Computed values

* PbPd (Cmcm): r2SCAN aggregate shear-wave velocity VS 1.418 km/s, Debye temperature from elastic constants 169.9 K
* ZnSc2GdN (P4/mmm): HISS aggregate shear-wave velocity VS 3.628 km/s, Debye temperature from elastic constants 448.5 K
* dihafnium silicide (P-62m): BEEF-vdW aggregate shear-wave velocity VS 2.789 km/s, Debye temperature from elastic constants 345.4 K
* In4Cr2Ca (I4/mmm): r2SCAN (remark: not the ground state) aggregate shear-wave velocity VS 2.004 km/s, Debye temperature from elastic constants 235.9 K
* Cd3HgSeS3 (P1): Stillinger-Weber (force field) aggregate shear-wave velocity VS 2.437 km/s, Debye temperature from elastic constants 273.6 K
* GaBP2 (P-4m2): optB88-vdW aggregate shear-wave velocity VS 4.661 km/s, Debye temperature from elastic constants 603.7 K
* Y3PS2 (C2/m), ordered C2/m structure: MACE-MPA-0 (machine-learned potential) aggregate shear-wave velocity VS 3.393 km/s, Debye temperature from elastic constants 400.9 K
* Hg2MgS3 (Cm): PET-OMat-S (machine-learned potential) aggregate shear-wave velocity VS 1.768 km/s, Debye temperature from elastic constants 200.8 K
* MnAgIn2Te4 (I-42m): PBEsol aggregate shear-wave velocity VS 1.330 km/s, Debye temperature from elastic constants 139.5 K
* ordered K0.2Na0.8Br (Immm): PBEsol aggregate shear-wave velocity VS 1.851 km/s, Debye temperature from elastic constants 202.1 K
* ordered CdS0.75Te0.25 (Pm): PBEsol aggregate shear-wave velocity VS 1.739 km/s, Debye temperature from elastic constants 194.9 K
* CdLi2SiS2Se2 (Cc): SevenNet-l3i5 (machine-learned potential) aggregate shear-wave velocity VS 2.084 km/s, Debye temperature from elastic constants 244.6 K
* Ba3SnTe4 (Pmm2): PBEsol aggregate shear-wave velocity VS 1.683 km/s, Debye temperature from elastic constants 163.5 K
* Li2TlCsBr4 (I-42m): SOGGA aggregate shear-wave velocity VS 1.243 km/s, Debye temperature from elastic constants 130.3 K
* CMn2 (P-3m1): HSE06 aggregate shear-wave velocity VS 3.677 km/s, Debye temperature from elastic constants 543.7 K
* InAg2Gd2 (P4/mbm): r2SCAN aggregate shear-wave velocity VS 1.825 km/s, Debye temperature from elastic constants 209.6 K
* Ni4Ag5 (I4/mmm): r2SCAN aggregate shear-wave velocity VS 2.098 km/s, Debye temperature from elastic constants 288.8 K
* RhTa (Pmma): PBEsol aggregate shear-wave velocity VS 2.343 km/s, Debye temperature from elastic constants 315.6 K
* Sb4N6Se (Pnnm): PBEsol (remark: doubtful: it relaxed to a cell whose proportions differ from the given one's by over 8%) aggregate shear-wave velocity VS 1.510 km/s, Debye temperature from elastic constants 183.2 K
* TiPdSi (P-62m): HSEsol aggregate shear-wave velocity VS 3.505 km/s, Debye temperature from elastic constants 480.3 K
* infinite-layer NiGdO2: r2SCAN aggregate shear-wave velocity VS 3.003 km/s, Debye temperature from elastic constants 437.6 K
* Cd2CaS3 (C2/m): HSE12 aggregate shear-wave velocity VS 2.706 km/s, Debye temperature from elastic constants 325.3 K
* Mn2LaSiGeC (P4mm): PBEsol aggregate shear-wave velocity VS 4.017 km/s, Debye temperature from elastic constants 550.0 K
* AlZnMg2 (P1): MACE-MPA-0 (machine-learned potential) aggregate shear-wave velocity VS 2.626 km/s, Debye temperature from elastic constants 327.6 K